Q: What does r2SCAN+rVV10 give for the reaction PH2C(CH3)3(g) → PHC(CH3)3* + H* (dissociative adsorption) at two atoms of one trimer (bare As and bare As) on (111)B-oriented GaAs with a clean 2×2 surface (1.66 nm² supercell)?
A: The r(P-As), bond formed, in the product geometry is 2.32 Å and the r(H-As), bond formed, in the product geometry is 1.53 Å.